Ir (Fm-3m), (310) surface, 15.8 Å slab, with a stepped cut in a cell of 7.19 × 7.19 Å at 115°, for the Ir atom 0.51 Å below the outermost atom / r²SCAN / net Bader charge: -0.05 e / nearest-neighbour Ir-Ir distance: 2.622 angstrom
NH$_2$NH* dissociation to NH$_2$N* + H* at the (111) surface of copper / harmonic transition-state theory on r2SCAN+rVV10//rev-vdW-DF2 (remark: the same calculation in rev-vdW-DF2 missed its lab check on barriers) / log10 of the forward rate constant in s⁻¹ at 200 °C: -0.4 / log10 of the forward rate constant in s⁻¹ at 300 °C: 2.2 / log10 of the forward rate constant in s⁻¹ at 400 °C: 4.1 / log10 of the reverse rate constant in s⁻¹ at 300 °C, per site at unit coverages: 5.1
SnFCl$_2$⁻(g) → SnCl$_2$⁻(g) + F(g) / ωB97M-V//ωB97X-D3(BJ) (remark: not checked against measurements) / ΔE$_{diss}$(0 K): 5.39 eV
wurtzite GaN (P63mc), N on Ga's site, net spin 1 μB at charge +3 and 0 μB at charge +2 / DD-r2SCAN / generalized coordinate change ΔQ, charge states +3/+2: 1.92 amu^½ Å / largest atomic displacement between the +3 and +2 charge states: 0.16 angstrom
Si$_4$O$_5$N$_2$/Si(001), Si atom (bonded to 1 O at 1.65 Å and 3 Si at 2.32 to 2.36 Å; 3.7 Å from the defect's centre; 2.5 Å into the Si from the interface) at an N vacancy (charge 0; spin moment 1 μB; 1.0 Å into the amorphous Si4O5N2 from the interface) in a stack / PBEsol ΔSCF on HSE06 geometries (remark: atoms' shifts narrowly missed their lab check; one small model of the interface; the mean of any spin-split line; atoms move off their sites; the frozen core made Si's shifts 12% too large in test molecules) / E$_B$(Si 2p, with defect) − E$_B$(Si 2p, same atom without defect): -0.08 eV
gas-phase cleavage of the parent ion GeF$_2$Br$_2$⁺ into the fragment ion GeF$_2$Br⁺ and atomic Br / ωB97M-V//ωB97X-D3(BJ) (remark: not checked against measurements) / ΔE$_{diss}$(0 K): 1.22 eV
anatase TiO$_2$ (I4$_1$/amd), As at the Ti position, under the most favourable growth conditions for the dopant, Δμ_As = -1.21 eV and Δμ_Ti = -7.4 eV relative to the elemental phases / r2SCAN with HSE06 band edges (remark: not checked against measurements) / E$_{form}$ at the VBM (q = +1): -2.33 eV / formation energy for E$_F$ in the middle of the band gap: -0.51 eV
tetragonal (P42/nmc) ZrO2 with Sr on 6.25% of the cation sites and compensating vacancies on 3.12% of the O sites, with the dopants filling adjacent cation planes in turn, normal to the polar phase's b axis, stress-free, Zr30Sr2O62 cell / r2SCAN+rVV10 / CN_eff(Sr): 7.4 / average first-shell bond length of Sr: 2.487 angstrom / CN_eff(Zr): 6.7 / average first-shell bond length of Zr: 2.153 angstrom / CN_eff(O): 3.4 / average first-shell bond length of O: 2.160 angstrom